a-InGaZnO (In:Ga:Zn = 3:2:1), In atom (with a share of the trapped electrons; neighbours O at 2.12, 2.12, 2.17 and 2.45 Å; nearest metal In at 2.90 Å; 1.69 Å from the defect) at an O vacancy with one H 2.8 Å away (charge -1; as H on metal; the missing O was bonded to 4 In; the metals nearest to the vacant site are In at 1.7 Å, In at 2.0 Å, In at 2.2 Å, In at 2.4 Å and Ga at 3.4 Å); LAK on r2SCAN geometries (remark: such values missed their lab check, which had only other elements; a learned potential made the glass; it may ionize in a larger cell; metals trap two of the electrons, and in HSE06 such forms are almost never as stable as charge +1); ¹¹⁵In NMR quadrupolar coupling parameter C_Q: -160 MHz; asymmetry parameter of the nuclear quadrupole interaction: 0.41
In2O3 with an amorphous structure, O atom (bonded to 4 In; 2.83 Å from the defect) at an O vacancy (charge 0; the missing O was bonded to 4 In; nearest metals In at 2.0 Å, In at 2.1 Å, In at 2.3 Å, In at 2.8 Å and In at 3.4 Å); HSE06 on r2SCAN geometries (remark: such values missed their lab check; a learned potential made the glass; the structure isn't a minimum in HSE06; it may ionize in a larger cell); nuclear quadrupole coupling constant C_Q of ¹⁷O: 3.32 MHz
zircon-type HfSiO4, Mn dopant on a Hf site, charge +1, spin 2, about Cs symmetry, nucleus: O with 1 Si at 1.57 Å and 1 Hf at 2.07 Å, 2.74 Å from the atom with the most spin; r2SCAN on HSE06 geometries (remark: the ground state is unsure); C_Q(¹⁷O): 3.45 MHz; Voronoi spin population of the atom: 0.159 electrons
nitrogen adatom on rhodium (100); transition-state theory on RPBE with r2SCAN+rVV10's prefactor (remark: the same calculation in r2SCAN+rVV10 missed its lab check on barriers); single-path hopping rate in the most favourable direction at 25 °C: 170000 s⁻¹; single-path hopping rate in the most favourable direction at 100 °C: 5.3e+06 s⁻¹; single-path hopping rate in the most favourable direction at 250 °C: 2.6e+08 s⁻¹; single-path hopping rate in the most favourable direction at 400 °C: 2.2e+09 s⁻¹
amorphous In-Zn mixed oxide with a molar In-to-Zn ratio of 1:3, O atom (bonded to 1 In and 3 Zn; 2.99 Å from the defect) at an O vacancy holding one H (charge -1; as H on metal; the missing O was bonded to 2 In and 2 Zn; nearest metals Zn at 2.1 Å, In at 2.2 Å, In at 2.3 Å, Zn at 2.8 Å and Zn at 3.0 Å); r2SCAN (remark: such values missed their lab check; a learned potential made the glass; it may ionize in a larger cell; metals trap two of the electrons, and in HSE06 such forms are almost never as stable as charge +1); nuclear quadrupole coupling constant C_Q of ¹⁷O: -2.21 MHz; asymmetry parameter of the nuclear quadrupole interaction: 0.20
amorphous In-Ga oxide (In:Ga = 1:2), O atom (bonded to 1 In and 2 Ga at 1.83 to 2.03 Å), defect-free, quenched sample 4; r2SCAN (remark: such values missed their lab check; a learned potential made the glass); nuclear quadrupole coupling constant C_Q of ¹⁷O: 5.31 MHz; asymmetry parameter of the nuclear quadrupole interaction: 0.28
reaction CH2CO* → CH2* + CO* on Si-terminated MnP-type RhSi(011) (b < a < c) with 15.2 Si per nm² preadsorbed, lateral cell area: 1.58 nm²; r2SCAN+rVV10//rev-vdW-DF2 (remark: the same calculation in rev-vdW-DF2 missed its lab check on clean surfaces' barriers; the clean surface was searched harder than the layer); transition-state energy relative to that on the clean surface, both referenced to the gas phase: 0.63 eV
α-cristobalite SiO2(101) with 4.9 single silanols per nm², band of the O-H stretch of hydrogen-bonded OH bonded to Ta (one mode per cell) at the reacting site after the step Ta-O-H* + HfCl4 → Ta-O-HfCl3* + HCl (earlier: TaCl5 binds at O-H and loses Cl as HCl, then H2O replaces the grafted group's Cl with OH, releasing HCl (four times)), 1.6 nm² cell; rev-vdW-DF2 (remark: not checked against measurements; the product may have lower forms); integrated IR absorption intensity per cell, polarised along the surface normal: 100 km/mol
gas-phase protolysis SiH(N(CH3)2)3 + HCl → SiHCl(N(CH3)2)2 + HN(CH3)2; r2SCAN-D4//ωB97X-D3(BJ) (remark: the same calculation in ωB97M-V missed its lab check on activation energies); enthalpic barrier at 298 K from infinitely separated reactants along the singlet reaction path: -1.8 kJ/mol
threefold-coordinated (sp²) amorphous BN, reaction B-N + H2S → B-SH + H-N of one molecule with one B-N bond, breaking one 1.41 Å bond, chosen for its low saddle-point energy, between an attacked B with 3 N ligands and a leaving N linking 3 B at 112° and 123° to the bond; PBE0-D3(BJ) on r2SCAN+rVV10 geometries (remark: not checked against measurements; the glass is a bond-switching model); energy of the pre-reaction complex relative to the gas-phase molecule and the bare glass: -0.50 eV
reaction Ir(C2H4)2(acac)(g) + 21/4 O2(g) → Ir(s) + 2 C2H4(g) + 4 CO2(g) + CO(g) + 7/2 H2O(g), acac: acetylacetonate; CCSD(T) with measured sublimation enthalpies; ΔH_rxn(298 K): -22.46 eV
decomposition SiH3SiH2SiH2* → SiH3SiH2* + SiH2* on MoSi2(110) (tetragonal, Mo/Si-terminated); harmonic transition-state theory on optB88-vdW//rev-vdW-DF2 (remark: the same calculation in rev-vdW-DF2 missed its lab check on barriers; an adsorbate has partly split); log10 of the site-normalized backward rate constant in s⁻¹ at unit coverages, 300 °C: 8.1
cyclo[CH(SiI2)CHCHCHCH] on the Si/Ti-terminated C54 TiSi2(131) surface (a < b < c setting); r2SCAN+rVV10//rev-vdW-DF2 (remark: the same calculation in rev-vdW-DF2 missed its lab check; some starts fell apart, so it may be short-lived); formation energy relative to HI(g), SiH4(g), CH4(g) and H2(g): 2.04 eV
rutile TiO2, Fe dopant on a Ti site, total magnetic moment 3 μB for q = +1 and 4 μB for q = 0; HISS (remark: one charge is never the lowest (negative U); the spin is unsure; depends on the cell's size; such values missed their lab check); effective phonon energy ħΩ in charge state +1, along the +1/0 configuration coordinate: 36 meV; lattice relaxation energy in charge state 0, starting from the relaxed structure of charge state +1: 1.36 eV; Huang–Rhys factor S for relaxation in charge state 0 from the geometry of charge state +1: 29; effective phonon energy ħΩ in charge state 0, along the +1/0 configuration coordinate: 43 meV; emission bandwidth at 0 K for electron capture by a center of charge +1: 0.64 eV
(100) silicon with a 2×1 dimer reconstruction and every dimer atom singly H-terminated, etch step (*Si)2(*SiH)Si• + FNO(g) → (*Si)2(*SiH)SiF + NO(g) (the dangling bond taking F from FNO), 1.18 nm² slab model; r2SCAN+rVV10 (remark: not checked against measurements; other bonds change too); E(separated products) − E(separated reactants): -2.89 eV; relative energy of the adsorbed product state (separated reactants = 0): -4.54 eV; desorption energy of the gas-phase product: 1.65 eV
clean Ge(100)-p(2×2) with buckled dimers, reaction MeOH → OMe* + H* (dissociative adsorption), lateral cell area of 1.28 nm²; HSE06-D3(BJ)//r2SCAN+rVV10 (remark: r2SCAN+rVV10 missed its lab check on barriers); E_a (relative to the adsorbed state): 1.02 eV; E_TS relative to separated reactants: 0.21 eV; activation energy of the reverse reaction: 1.31 eV
aqueous half-reaction [WO3F(OH)]²⁻ + H2O + H⁺ + e⁻ ⇌ [WOF(OH)4]²⁻; ωB97M-V/C-PCM//B3LYP-D4 with no outer waters (remark: the same calculation in ωB97M-V/SMD missed its lab check); standard electrode potential vs SHE: -0.55 V
a-InGaZnO (In:Ga:Zn = 3:1:1), O atom (bonded to 2 In and 2 Zn; 3.38 Å from the defect) at an O vacancy with one H 3.9 Å away (charge -1; as H on metal; the missing O was bonded to 2 In and 1 Zn; the metals nearest to the vacant site are Ga at 1.1 Å, Zn at 1.8 Å, Zn at 2.0 Å, In at 3.3 Å and Zn at 3.4 Å); r2SCAN (remark: not checked against measurements; a learned potential made the glass; it may ionize in a larger cell; metals trap two of the electrons, and in HSE06 such forms are almost never as stable as charge +1; without the cell's charged background, about 0.2 eV higher per unit of positive charge; with the core hole its sign may differ); O 1s XPS binding energy shift (initial-state approximation) referenced to the mean of all O sites in the defect-free film: -0.03 eV; defect-induced initial-state shift in the O 1s binding energy of the same atom: 0.23 eV
cubic Al (Fm-3m), Al-site Ir impurity at the edge dislocation (b = 1/2⟨110⟩), dislocation with b = 1/2⟨110⟩ lying along ⟨112⟩ in the (111) slip plane, defect–image distance 9.8 Å along the line; RPBE on PBEsol geometries (remark: the same calculation in r2SCAN missed its lab check); E_b to the dislocation, positive if attractive: 0.29 eV
amorphous In-Zn oxide (In:Zn = 1:2), O atom (neighbours Zn at 1.98 Å (which has 4 O), In at 2.06 Å (5 O), In at 2.10 Å (5 O); 2.53 Å from the defect) at an O vacancy (charge 0; the missing O was bonded to 2 In and 2 Zn; nearest metals In at 2.0 Å, Zn at 2.0 Å, Zn at 2.1 Å, In at 2.4 Å and Zn at 3.4 Å), 1 eV broadening, energy scale calibrated to ZnO's measured peak; r2SCAN with a full core hole (remark: such values missed their lab check; a learned potential made the glass; it may ionize in a larger cell); O K-edge onset energy (σ = 0.25 Mb): 530.95 eV; centroid energy of the O K-edge absorption spectrum between 528 and 548 eV: 538.15 eV; O K-edge XANES peak energy (peak 1 of 3): 532.7 eV; O K-edge photoabsorption peak location (no. 2 of 3): 537.2 eV; O K-edge absorption peak energy (3rd of 3 peaks): 542.4 eV
surface reaction SiHCl3_ad → SiCl3_ad + H_ad on Si-terminated NbSi2(10-12) in the presence of 16.3 coadsorbed F per nm², lateral cell area: 1.53 nm²; optB88-vdW//rev-vdW-DF2 (remark: the same calculation in rev-vdW-DF2 missed its lab check on clean surfaces' barriers; the layer has a lower arrangement that the search missed; the barrier may be too high, as the path starts above the reactants' lowest state; the surface itself rearranges; the layer rearranges into a higher form than its reference, and a lower one may exist; may include a further rebuilding of the surface); transition-state energy referenced to the vapour-phase reactant: 3.14 eV
gas-phase ligand exchange Cu(dmap)2 + SiH2I2 → Cu(dmap)I + SiH2IOCH(CH2N(CH3)2)(CH3), dmap: 1-dimethylamino-2-propoxide; transition-state theory with Eckart tunneling on PBE0-D3(BJ)//ωB97X-D3(BJ) (remark: not checked against measurements; part of the path wasn't followed, so the barrier may be higher; overstated, as the saddle lies below the reactants); log10 k at 100 °C (high-pressure limit, k in cm³ molecule⁻¹ s⁻¹): -9.8; log10 k at 200 °C (high-pressure limit, k in cm³ molecule⁻¹ s⁻¹): -10.5; log10 k at 300 °C (high-pressure limit, k in cm³ molecule⁻¹ s⁻¹): -11.4; log10 k at 400 °C (high-pressure limit, k in cm³ molecule⁻¹ s⁻¹): -12.2
a-InGaZnO (In:Ga:Zn = 1:3:6), O atom (bonded to 1 Ga and 2 Zn; 3.65 Å from the defect) at an O vacancy holding one H (charge -1; as H on metal; the missing O was bonded to 1 Ga and 3 Zn; nearest metals Zn at 1.5 Å, Ga at 1.7 Å, Zn at 2.0 Å, Zn at 2.3 Å and Ga at 3.5 Å); r2SCAN (remark: not checked against measurements; a learned potential made the glass; metals trap two of the electrons, and in HSE06 such forms are almost never as stable as charge +1; without the cell's charged background, about 0.2 eV higher per unit of positive charge; with the core hole its sign may differ); O 1s XPS binding energy shift (initial-state approximation) referenced to the mean of all O sites in the defect-free film: -0.21 eV; defect-induced initial-state shift in the O 1s binding energy of the same atom: -0.01 eV
bare Ta(110) surface, C atom (in C10H8Mg; bonded to H and 2 C, and to Ta of the surface; one of 2 alike) of reacted MgCp2 (split into C10H8Mg (on Ta) and 2 × H (on Ta)), surface concentration Γ = 0.81 nm⁻²; r2SCAN+rVV10 (remark: other products may be lower); C–H bond length: 1.09 Å; smallest bonded C–C distance: 1.44 Å; C-C bond length (max): 1.50 Å; C(adsorbate)-Ta(surface) bond distance: 2.33 Å; Δz above the uppermost heavy atom of the adsorbate-free surface: 2.5 Å
monoclinic ZrO2 (P21/c), C on O's site next to Si on Zr's site, charge +3, at a 3-fold site of O, C1 symmetry, local vibrational mode: the highest of 3, mainly a stretch of O-C; r2SCAN (remark: its lab check passed, but had no case like this); ν_harm: 1253 cm^-1; harmonic frequency with ¹³C substituted for ¹²C at the defect C atom: 1222 cm^-1; harmonic wavenumber for ²⁸Si → ³⁰Si isotopic substitution at the Si atom of the defect: 1252 cm^-1; ¹⁸O-labelled mode wavenumber in the harmonic approximation (label replacing one ¹⁶O at 1.33 Å from the C of the defect): 1231 cm^-1
aqueous conversion of [MoO(SO4)(OH)(H2O)3] (distorted octahedral, doublet, ligand bound by 1 sulfuryl O) to [MoO(SO4)(OH)(H2O)2] (octahedral, doublet, ligand bound by 2 sulfuryl O), balanced by liquid water; ligand, in any protonation state: sulfate; r2SCAN-D4/SMD//B3LYP-D4 with no outer waters (remark: not checked against measurements); ΔG⦵ at 25 °C: 5.0 kJ/mol
IrSi (Pnma), free-standing 1.88 nm thick (001) film, 24 atomic layers, both faces Si-terminated and cut 0.89 Å above the next Ir layer, 300 K, current along [010]; PBEsol on rescaled r2SCAN geometries (remark: not checked against measurements); width-normalised ballistic conductance for a chemical potential shift of -0.2 eV: 13.8 G₀/nm; width-normalised ballistic conductance for a chemical potential shift of -0.1 eV: 14.7 G₀/nm; width-normalised ballistic conductance for a chemical potential shift of +0.1 eV: 15.6 G₀/nm; width-normalised ballistic conductance for a chemical potential shift of +0.2 eV: 15.8 G₀/nm
the aqueous cleavage of the B-O bond of B(OH)F-OSi(OH)3 (a cluster model of borosilicate glass) by H2F3⁻, 3 further explicit waters, etchant at 1 mol/L, associative path; ωB97M-V/SMD//B3LYP-D4 (remark: this method missed its lab check; the change with temperature is unreliable; rough, as its top isn't a saddle); ΔG‡ at 80 °C (maximum rise in G from the reactants or any prior on- or off-path minimum): 39.0 kJ/mol; log₁₀(k_TST/s⁻¹) per bond (80 °C, [etchant] = 1 M): 7.1
amorphous Ga-Zn oxide (Ga:Zn = 5:1), O atom (neighbours Ga at 1.83 Å (which has 4 O), Zn at 1.91 Å (3 O), Ga at 1.99 Å (5 O); 2.87 Å from the defect) at an O vacancy holding one H (charge +1; as H on metal; the missing O was bonded to 2 Ga and 1 Zn; nearest metals Ga at 2.0 Å, Ga at 2.0 Å, Zn at 2.6 Å, Ga at 3.1 Å and Ga at 3.3 Å); r2SCAN (remark: such values missed their lab check; a learned potential made the glass); nuclear quadrupole coupling constant C_Q of ¹⁷O: 5.89 MHz; asymmetry parameter of the nuclear quadrupole interaction: 0.23
reaction Ru(acac)3* → Ru(acac)2* + acac* on Al-terminated RuAl(100) precovered with 1.9 CH3CH(CH2)CH3 per nm², 1.61 nm² cell, acac: acetylacetonate; RPBE//rev-vdW-DF2 (remark: a lower path may have been missed; no saddle, and the path may rise further); energy barrier of the proposed pathway from the adsorbed reactant: 0.64 eV
hexagonal GaN, Os dopant on a Ga site, charge +3, spin 1, about C3v symmetry, nucleus: N with 1 Os at 1.86 Å and 3 Ga at 2.07 to 2.09 Å, 1.86 Å from the atom with the most spin, mean of 3 alike; DD-PBE0 on HSE06 geometries; isotropic ¹⁴N hfcc: 0.26 MHz; dipolar hyperfine coupling T of ¹⁴N (A∥ = A_iso + 2T): -2.08 MHz; ¹⁴N NQCC: 1.08 MHz; Voronoi spin population of the atom: 0.132 electrons
bare tetragonal W2N(001), of the β-Mo2N type, ordered monolayer of the thiol C4H10S (R-SH → RS* + ½ H2, R = butyl), 5.46 molecules per nm², 1 per cell; rev-vdW-DF2 (remark: this kind of calculation missed its lab check; such tilts were far too large); θ_tilt of the chains (vs surface normal): 26 °